According to rev-vdW-DF2//r2SCAN+rVV10, the reaction O-Si(nPr)Cl2* + H2O → O-SiCl2(OH)* + C3H8 (co-reactant's ligand exchange; following O-H* + Si(nPr)Cl3 → O-Si(nPr)Cl2* + HCl; the grafted Si is bonded to one O of the surface) on hydroxylated (101) surface of α-cristobalite SiO<sub>2</sub>, 4.9 OH nm⁻², all single silanols (1.63 nm² surface cell) (remark: r2SCAN+rVV10 missed its lab check on barriers; a higher saddle may lie on the way) has an activation energy from the adsorbed state of 2.22 eV, an apparent activation energy (TS relative to the separated reactants) of 1.52 eV and a reverse barrier from the adsorbed products of 2.62 eV.

At the ωB97M-V//r2SCAN+rVV10 level, the etch step (*Si)SiH3 + H2O(g) → *SiH + SiH3(OH)(g) (H2O breaking the last Si-Si back bond) on Si(111), with one H on each top Si atom (1.15 nm² cell) (remark: r2SCAN+rVV10 missed its lab check on barriers) shows an activation energy from the adsorbed state of 1.51 eV, an energy of the transition state relative to the isolated reactants of 1.38 eV, a reverse barrier from the adsorbed products of 2.12 eV and an overall energy barrier, desorption included (largest energy rise from any state to any later state) of 1.51 eV.